{"formula": "SrLa4", "sg": "I4/mmm", "xc": "PBEsol", "energy of formation [eV per atom]": 0.05}
{"formula": "rhombohedral LaFeAl2O6", "sg": "#146", "xc": "PBEsol", "remark": "not the ground state", "energy of formation [eV per atom]": -2.67}